| Crystal | Symmetry | Case | Functional | Remark | Isotropic component of the phosphorus-31 hyperfine tensor [MHz] | Axial hyperfine parameter b of phosphorus-31 (with A∥ = a + 2b) [MHz] |
|---|---|---|---|---|---|---|
| zincblende InP | - | phosphorus–phosphorus complex (P(In)–P(In)), charge +1, spin 1/2, about C1 symmetry, nucleus: P with 3 P at 2.24 to 2.27 Å, part of the defect, 5.02 Å from the atom with the most spin | DD-PBE0 on HSE06 geometries | this charge is never the stable one; the isotropic part lacks core polarization | -6.56 | 1.52 |
| 3C-GaP | - | silicon–vacancy complex (Si(Ga)–V(Ga)), charge +1, spin 3/2, about Cs symmetry, nucleus: P with 3 Ga at 2.34 to 2.37 Å, 3.92 Å from the atom with the most spin, mean of 2 alike | DD-PBE0 on HSE06 geometries | the ground state is unsure; the isotropic part lacks core polarization | 113 | 61.4 |
| sinoite (Si₂N₂O) | - | fluorine–phosphorus complex (F(O)–P(Si)), charge -1, spin 1/2, about C1 symmetry, nucleus: P with 3 N at 1.74 to 2.13 Å and 1 Si at 2.49 Å, part of the defect and with the most spin | HSE | this charge is never the stable one; the isotropic part lacks core polarization | 241 | 183 |
| alpha-Ge | - | bismuth–phosphorus complex (Bi(Ge)–P(Ge)), at the measured lattice, charge +1, spin 1/2, about Cs symmetry, nucleus: P with 3 Ge at 2.37 to 2.38 Å and 1 Bi at 2.76 Å, part of the defect and with the most spin | DD-PBE0 on HSE06 geometries | this charge is never the stable one; the isotropic part lacks core polarization | 393 | 61.1 |
| ZrSiO₄ | I4₁/amd | phosphorus–phosphorus complex (P(Si)–P(Si)), charge +1, spin 1/2, about Cs symmetry, nucleus: P with 4 O at 1.52 to 1.55 Å, part of the defect, 3.7 Å from the atom with the most spin | DD-PBE0 on HSE06 geometries | this charge is never the stable one; the isotropic part lacks core polarization | 1.37 | 2.53 |
| β-SiC | - | phosphorus–vacancy complex (P(Si)–V(C)), 3C polytype, charge 0, spin 1/2, about Cs symmetry, nucleus: P with 3 C at 1.86 Å, part of the defect, 3.19 Å from the atom with the most spin | r2SCAN on HSE06 geometries | the isotropic part lacks core polarization | 20.0 | 4.43 |
| quartz-type GeO₂ | - | aluminum–phosphorus complex (Al(Ge)–P(Ge)), charge +1, spin 1/2, about C1 symmetry, nucleus: P with 4 O at 1.52 to 1.55 Å, part of the defect, 4.12 Å from the atom with the most spin | DD-PBE0 on HSE06 geometries | HSE06, which gave the structure, may spread the hole too far; the isotropic part lacks core polarization | -0.52 | 0.41 |